First-principles data

When a defect pair of In at a substitutional site and C at a substitutional site in c-elemental silicon (total magnetic moment 1 μB for q = 0 and 0 μB for q = -1) is calculated with HSE06 (remark: depends on the cell's size; such values missed their lab check), the ħω_eff, charge state q = 0, along the 0/-1 configuration coordinate is 20 meV, the E(q = -1, R$_{eq}$ of q = 0) − E(q = -1, R$_{eq}$ of q = -1) is 0.07 eV, the Huang–Rhys factor S for relaxation in charge state -1 from the geometry of charge state 0 is 2.6, the ħω_eff, charge state q = -1, along the 0/-1 configuration coordinate is 28 meV and the PL FWHM (0 K, electron capture, initial charge 0) is 0.12 eV.
We ran HSE06 on N incorporated on the O sublattice in A-lanthanum(III) oxide (M$_{tot}$ = 1 μ_B at q = +6, M$_{tot}$ = 0 μ_B at q = +5, metastable state at q = +5) (remark: it has rearranged away from the named sites; one charge is never the lowest (negative U); an unsure charge correction; such values missed their lab check) and found that its ħω_eff, charge state q = +6, along the +6/+5 configuration coordinate is 31 meV, its E(q = +5, R$_{eq}$ of q = +6) − E(q = +5, R$_{eq}$ of q = +5) is 1.73 eV, its Huang–Rhys factor S for relaxation in charge state +5 from the geometry of charge state +6 is 46, its ħω_eff, charge state q = +5, along the +6/+5 configuration coordinate is 35 meV and its PL FWHM (0 K, electron capture, initial charge +6) is 0.60 eV.
When a defect pair of Li in an interstitial position and a Ge vacancy in germanium-I (total magnetic moment 1 μB for q = -2 and 0 μB for q = -3) is calculated with HISS (remark: such values missed their lab check), the ħω_eff, charge state q = -2, along the -2/-3 configuration coordinate is 13 meV, the E(q = -3, R$_{eq}$ of q = -2) − E(q = -3, R$_{eq}$ of q = -3) is 0.29 eV, the Huang–Rhys factor S for relaxation in charge state -3 from the geometry of charge state -2 is 19 and the ħω_eff, charge state q = -3, along the -2/-3 configuration coordinate is 15 meV.
When the O self-interstitial in B1 magnesia (total magnetic moment 1 μB for q = +1 and 0 μB for q = 0) is calculated with r2SCAN (remark: such values missed their lab check), the ħω_eff, charge state q = +1, along the +1/0 configuration coordinate is 47 meV, the E(q = 0, R$_{eq}$ of q = +1) − E(q = 0, R$_{eq}$ of q = 0) is 0.95 eV, the Huang–Rhys factor S for relaxation in charge state 0 from the geometry of charge state +1 is 13, the ħω_eff, charge state q = 0, along the +1/0 configuration coordinate is 63 meV and the PL FWHM (0 K, electron capture, initial charge +1) is 0.64 eV.
When a defect pair of F in an interstitial position and Sn incorporated on the Ga sublattice in InGaZnO$_{4}$ (indium gallium zinc oxide) in P2/m, #10 (ordered cations, spin moment of 1 μB in the +1 charge state and 0 μB in the 0 charge state) is calculated with HSE06 (remark: one vibration describes it poorly; such values missed their lab check), the ħω_eff, charge state q = +1, along the +1/0 configuration coordinate is 20 meV, the Huang–Rhys factor S for relaxation in charge state 0 from the geometry of charge state +1 is 64 and the ħω_eff, charge state q = 0, along the +1/0 configuration coordinate is 27 meV.
We ran r2SCAN on a defect pair of a N monovacancy and Al incorporated on the Ga sublattice in α-gallium(III) nitride (total magnetic moment 1 μB for q = +2 and 0 μB for q = +1) (remark: one charge is never the lowest (negative U); the pair isn't bound at some charges; one charge would lose its carrier to a band; such values missed their lab check) and found that its ħω_eff, charge state q = +2, along the +2/+1 configuration coordinate is 22 meV, its E(q = +1, R$_{eq}$ of q = +2) − E(q = +1, R$_{eq}$ of q = +1) is 0.88 eV, its Huang–Rhys factor S for relaxation in charge state +1 from the geometry of charge state +2 is 30, its ħω_eff, charge state q = +1, along the +2/+1 configuration coordinate is 26 meV and its PL FWHM (0 K, electron capture, initial charge +2) is 0.42 eV.
We ran DD-r²SCAN on a defect pair of a Ga monovacancy and S incorporated on the As sublattice in zinc-blende gallium(III) arsenide in F-43m, #216 (total magnetic moment 2 μB for q = 0 and 1 μB for q = -1) (remark: the spin is unsure; such values missed their lab check) and found that its ħω_eff, charge state q = 0, along the 0/-1 configuration coordinate is 11 meV, its E(q = -1, R$_{eq}$ of q = 0) − E(q = -1, R$_{eq}$ of q = -1) is 0.16 eV, its Huang–Rhys factor S for relaxation in charge state -1 from the geometry of charge state 0 is 13, its ħω_eff, charge state q = -1, along the 0/-1 configuration coordinate is 12 meV and its PL FWHM (0 K, electron capture, initial charge 0) is 0.11 eV.
When Fe incorporated on the Hf sublattice in HfZrO$_{4}$ (hafnium zirconate) in Pc, #7 (M$_{tot}$ = 4 μ_B at q = +2, M$_{tot}$ = 5 μ_B at q = +1, metastable state at q = +1) is calculated with r2SCAN (remark: the same atoms are lower as another defect; a lower electronic state was found; such values missed their lab check), the ħω_eff, charge state q = +2, along the +2/+1 configuration coordinate is 31 meV, the E(q = +1, R$_{eq}$ of q = +2) − E(q = +1, R$_{eq}$ of q = +1) is 1.17 eV, the Huang–Rhys factor S for relaxation in charge state +1 from the geometry of charge state +2 is 35, the ħω_eff, charge state q = +1, along the +2/+1 configuration coordinate is 28 meV and the PL FWHM (0 K, electron capture, initial charge +2) is 0.52 eV.
We ran r2SCAN on interstitial H next to interstitial O in 4H-SiC in P63mc (net spin 1 μB at charge 0 and 0 μB at charge -1, in a metastable form at charge 0) (remark: one charge is never the lowest (negative U); such values missed their lab check) and found that its ħω_eff, charge state q = 0, along the 0/-1 configuration coordinate is 69 meV, its E(q = -1, R$_{eq}$ of q = 0) − E(q = -1, R$_{eq}$ of q = -1) is 0.55 eV, its Huang–Rhys factor S for relaxation in charge state -1 from the geometry of charge state 0 is 6.1, its ħω_eff, charge state q = -1, along the 0/-1 configuration coordinate is 85 meV and its PL FWHM (0 K, electron capture, initial charge 0) is 0.56 eV.
We ran HSE06 on Mg incorporated on the Al sublattice in rhombohedral lanthanum aluminum oxide in R-3c, #167 (total magnetic moment 3 μB for q = +2 and 2 μB for q = +1) (remark: such values missed their lab check) and found that its ħω_eff, charge state q = +2, along the +2/+1 configuration coordinate is 26 meV, its E(q = +1, R$_{eq}$ of q = +2) − E(q = +1, R$_{eq}$ of q = +1) is 1.27 eV, its Huang–Rhys factor S for relaxation in charge state +1 from the geometry of charge state +2 is 33 and its ħω_eff, charge state q = +1, along the +2/+1 configuration coordinate is 33 meV.
We ran DD-r²SCAN on Ca incorporated on the In sublattice in bixbyite indium sesquioxide (on In bonded to 6 O at 2.18 Å on average, magnetization 2 μB per cell at charge +1 and 1 μB per cell at charge 0) (remark: the same atoms are lower as another defect; such values missed their lab check) and found that its ħω_eff, charge state q = +1, along the +1/0 configuration coordinate is 25 meV, its E(q = 0, R$_{eq}$ of q = +1) − E(q = 0, R$_{eq}$ of q = 0) is 1.37 eV, its Huang–Rhys factor S for relaxation in charge state 0 from the geometry of charge state +1 is 39, its ħω_eff, charge state q = 0, along the +1/0 configuration coordinate is 32 meV and its PL FWHM (0 K, electron capture, initial charge +1) is 0.52 eV.